{"formula": "HfNiP", "sg": "P-6m2, #187", "xc": "DFT-r2SCAN", "magnetic moment [μB per atom]": 0.0}